{"formula": "tetragonal NdRu2Ge2", "sg": "I4/mmm", "case": "(101) facet, outermost layer a half-occupied layer of Nd, subsurface Ru", "xc": "r2SCAN", "vacuum work function [eV]": 3.57}
{"formula": "tetragonal La3Cr2N6", "sg": "I4/mmm", "case": "(101) facet, outermost layer CrN, subsurface N", "xc": "r2SCAN", "vacuum work function [eV]": 3.60}